| Formula | Symmetry | System | Functional | Remark | Result |
|---|---|---|---|---|---|
| orthorhombic SnGeSi<sub>2</sub>O<sub>8</sub> | Cmm2 | neutral oxygen self-interstitial, 24-atom cell, from the pure elements | PBE | doubtful: it includes the strain energy of another functional's geometry | defect formation energy 3.23 eV |
| orthorhombic HfSnO<sub>4</sub> | Cmmm | (100)-oriented surface, 6.7 Å film | HSE06@PBE | - | ionization energy 8.92 eV |
| cubic ZnPb<sub>3</sub> | Pm-3m | - | PBE | doubtful: the cell and its end members may not have kept one structure | energy of mixing from Pb and Zn in the Fm-3m structure 120.5 meV/atom |
| pyrite-type nickel disulfide | Pa-3 | selenium substituting for sulfur, 1 in 16 | PBEsol | - | substitution energy 0.26 eV |
| ZrHf2O6 | C222 | - | MACE-MPA-0 (machine-learned potential) | - | volume 25.5 Å³/atom |
| rhombohedral PdNiSi<sub>4</sub> | R-3m | neutral vacancy on the silicon sublattice (10-fold site), 24-atom cell | PBEsol | - | mean outward shift of the defect site's first shell of neighbours -0.029 Å; largest shift of a host atom 0.117 Å |
| rhombohedral PbSnSSe | R3m | - | PET-OMat-S (machine-learned potential) | - | shear modulus (Hill average) 14.73 GPa; Young's modulus (Hill average) 39.10 GPa; elastic constant C11 68.05 GPa; elastic constant C12 26.13 GPa; elastic constant C13 28.52 GPa; elastic constant C33 43.54 GPa |
| CdSnAs2 | R-3m | (11-20) surface, 8.0 Å film | r2SCAN | - | density of states within about 0.2 eV of the Fermi level 0.417 states/eV per atom |